Computed values

| formula | space group | functional | remark | result |
|---|---|---|---|---|
| hexagonal SnSiMn6Ge4 | P6/mmm, #191 | MACE-MPA-0 (machine-learned potential) | without LO-TO splitting | highest optical phonon frequency at Γ 237 cm-1 |
| Ca2NiGa3Al4 | P-4m2 | GGA-PBEsol | - | minimum optical phonon frequency ω_min at the Γ point (imaginary modes negative) 17.30 cm-1 |